Calculations on the recoil ejection of H2O from the surface of a-SiO2 with OH (reconstructed) + 1.4 HCl nm⁻² (non-covalently held H2O, kicked as one body along the outward normal with 1.096 eV, O depth 2.30 Å from the topmost atom, 1.45 nm² cell, 0 K, one trajectory) with r2SCAN molecular dynamics (remark: may be off, as the trajectory didn't conserve energy well; a learned potential made the glass) yield a force pulling the H2O back (at 16.3 fs) of 0.19 eV/Å, a force pulling the H2O back (at 31.3 fs) of 0.04 eV/Å, a force pulling the H2O back (at 47.8 fs) of 0.26 eV/Å, a force pulling the H2O back (at 65.09 fs) of 0.30 eV/Å, a force pulling the H2O back (at 83.91 fs) of 0.29 eV/Å and a force pulling the H2O back (at 104.91 fs) of 0.19 eV/Å.